K₂NaScCl₆ [P2₁/c] | r²SCAN+rVV10 | electron density-of-states effective mass 10 m₀ | conduction-band effective DOS at 300 K 8.5e+20 cm⁻³ | energy difference between the first and second conduction bands 0.00 eV | mh* 16 m₀ | density-of-states mass md* for holes 22 m₀ | valence band effective density of states Nv at 300 K 2.6e+21 cm⁻³
RbCeTe2 [R-3m] | r²SCAN+rVV10 | electron density-of-states effective mass 21 m₀ | conduction-band effective DOS at 300 K 2.4e+21 cm⁻³ | energy difference from the first conduction band to the next with the same spin 0.00 eV | density-of-states mass md* for holes 27 m₀ | valence band effective density of states Nv at 300 K 3.6e+21 cm⁻³ | E(VB) − E(VB−1) in the spin channel of the valence-band maximum 0.81 eV
Ta2FePtSn2 [I-42d] | DFT (r2SCAN) | electron density-of-states effective mass 0.78 m₀ | conduction-band effective DOS at 300 K 1.7e+19 cm⁻³ | energy difference between the first and second conduction bands 0.00 eV | mh* 1.6 m₀ | density-of-states mass md* for holes 4.6 m₀ | valence band effective density of states Nv at 300 K 2.5e+20 cm⁻³
KScP₂S₆ [Fdd2] | r²SCAN+rVV10 | electron density-of-states effective mass 7.9 m₀ | conduction-band effective DOS at 300 K 5.6e+20 cm⁻³ | energy difference between the first and second conduction bands 0.00 eV | mh* 3.0 m₀ | density-of-states mass md* for holes 6.5 m₀ | valence band effective density of states Nv at 300 K 4.2e+20 cm⁻³